{"formula": "SiOCH, modeled as methylated amorphous SiO₂ with 2.8 Si-CH₃ and 1.4 OH per nm²", "case": "reaction O-H* + HfCp(OMe)3 → O-Hf(OMe)3* + CpH (HfCp(OMe)3 = (cyclopentadienyl)trimethoxohafnium), 1.45 nm² surface unit cell, gas-phase pressure of 10 Pa", "xc": "transition-state theory on ωB97M-V//r²SCAN+rVV10", "remark": "r2SCAN+rVV10 missed its lab check on sticking probabilities; one patch of a glass that a learned potential made; the slab may have a lower form; with estimated vibrations", "log10 of the site-normalized net reaction rate in s⁻¹ at 150 °C, with competing channels neglected": -4.6, "log10 of the site-normalized net reaction rate in s⁻¹ at 250 °C, with competing channels neglected": -4.6, "log10 of the site-normalized net reaction rate in s⁻¹ at 350 °C, with competing channels neglected": -4.6, "log10 of the site-normalized net reaction rate in s⁻¹ at 450 °C, with competing channels neglected": -4.6}
{"formula": "gaseous Fe(CO)4(NCMe)⁺", "case": "doublet, cation of: (acetonitrile)tetracarbonyliron", "xc": "ωB97X-D3(BJ)", "Hirshfeld atomic charge of Fe [e]": 0.08, "Hirshfeld q_min(CO ligand) [e]": 0.13, "highest Hirshfeld charge on any carbonyl ligand [e]": 0.17, "Hirshfeld charge on the acetonitrile ligand [e]": 0.32, "Hirshfeld spin population on the Fe atom": 0.91, "Hirshfeld spin population per carbonyl ligand (minimum value)": 0.01}
{"formula": "H-covered Si(001)-2×1", "case": "reaction SnCl2(g) + H* → SnHCl2* (insertion in a surface bond) at a surface Ge atom next to Si, 2.36 nm² cell", "xc": "HSE06-D3(BJ)//r²SCAN+rVV10", "remark": "not checked against measurements", "initial-state adsorption energy ΔE_ads (negative if energetically favourable) [eV]": -0.83, "product energy relative to the isolated reactants [eV]": -0.88}
{"formula": "Si + Ru system (two neutral atoms in free space)", "case": "lowest unrestricted SCF solution located", "xc": "scalar-relativistic r²SCAN", "net number of unpaired electrons at 0.2 Å": 2, "net number of unpaired electrons at 0.25 Å": 2, "net number of unpaired electrons at 0.3 Å": 2, "net number of unpaired electrons at 0.35 Å": 2, "net number of unpaired electrons at 0.4 Å": 0.00, "net number of unpaired electrons at 0.45 Å": 0.00}
{"formula": "4H-SiC(0001), with one OH on each top Si atom", "case": "surface O atom (bonded to Si, and to Hf of the adsorbate; level with the adsorbate-free surface's top heavy atom) beside the adsorbed product of the step O-H* + HfCl4 → O-HfCl3* + HCl, coverage 1.02 per nm²", "xc": "r²SCAN on r²SCAN+rVV10 geometries", "remark": "an idealized termination; the product may have lower forms", "ground-state q_Bader(O) [e]": -1.44, "final-state partial charge on O from Bader analysis, including the charge of the core hole [e]": -0.85}
{"formula": "unimolecular decomposition AlCl(NiPr₂)⁻ → NiPr₂ + AlCl⁻ in vacuum", "xc": "ωB97M-V//ωB97X-D3(BJ)", "remark": "not checked against measurements", "energy of dissociation at 0 K [eV]": 3.47}
{"formula": "SiH3(NMe2) adsorbed on fluorinated β-Ga2O3(010), with 2.9 terminal F and 8.7 bridging F per nm²", "case": "molecular adsorbate, areal density 0.73 nm⁻²", "xc": "RPBE-D3//r²SCAN+rVV10", "remark": "not checked against measurements; the surface is metastable, as it has a lower form", "E_slab+ads − E_slab − E_ads,free [eV]": -1.22}
{"formula": "amorphous ternary oxide containing gallium and zinc in a mole ratio of 1 to 2", "case": "Zn atom (with a share of the trapped electrons; neighbours O at 1.97, 2.02 and 2.18 Å; nearest metal Zn at 2.45 Å; 1.6 Å from the defect) at an O vacancy holding one H (charge -1; as H on metal; the missing O was bonded to 1 Ga and 3 Zn; nearest metals Zn at 1.5 Å, Zn at 1.6 Å, Zn at 1.8 Å, Zn at 2.0 Å and Zn at 3.3 Å)", "xc": "r²SCAN ΔSCF", "remark": "not checked against measurements; a learned potential made the glass; metals trap two of the electrons, and in HSE06 such forms are almost never as stable as charge +1; without the cell's charged background, about 0.2 eV higher per unit of positive charge", "Zn 2p XPS binding energy shift vs. the mean over Zn atoms in the defect-free film [eV]": 0.25}
{"formula": "clean Si(001)-2×1", "case": "reaction BH3(g) → BH2* + H* (dissociative adsorption; BH2 goes to the As atom and H to the Si atom) at the two atoms of one dimer (bare Si and bare As), 2.36 nm² cell", "xc": "r²SCAN+rVV10", "remark": "this method missed its lab check on barriers; a barrierless path may exist; a higher saddle may lie on the way; the saddle may be that of another motion", "transition state energy with respect to the isolated reactants [eV]": -0.95}
{"formula": "gas-phase reaction MoO2Br2 + SiH(OSiH3)3 → MoH(O)(OSi(OSiH3)3)Br2", "case": "second reactant: a molecular model of a hydride; surface modeled: silica", "xc": "ωB97X-D3(BJ)", "Hirshfeld partial charge on Mo in the reaction product [e]": 0.78, "net atomic charge on the product's reaction-site Si from Hirshfeld population analysis [e]": 0.59}
{"formula": "Si2H6 adsorbed on hydroxylated monoclinic HfO2(-111), with 2.3 terminal OH, 2.3 bridging OH and 2.3 H2O per nm²", "case": "coverage 0.76 per nm², intact", "xc": "rev-vdW-DF2//r²SCAN+rVV10", "remark": "not checked against measurements", "E_slab+ads − E_slab − E_ads,free [eV]": -0.42}
{"formula": "initially bare Si(100), with buckled dimers (p(2×2)), after adding 10.2 Cl per nm²", "case": "one impact of a neutral 25 eV Ar atom, incident along the normal, aimed at a point 0.1 Å from the middle of the widest gap between the top atoms, on a line that passes 0.29 Å from Cl 1.1 Å below the top and 0.60 Å from Si 3.0 Å below the top, slab at 0 K, depths below the host's highest atom, negative above it", "xc": "r²SCAN molecular dynamics", "remark": "one trajectory, not a mean", "ΔE_pot(t = 1.2 fs) [eV]": -0.01, "ΔE_pot(t = 7.1 fs) [eV]": 0.08, "ΔE_pot(t = 13.1 fs) [eV]": 1.15, "ΔE_pot(t = 19.4 fs) [eV]": 7.32, "ΔE_pot(t = 24.2 fs) [eV]": 13.20, "ΔE_pot(t = 34.3 fs) [eV]": 6.26}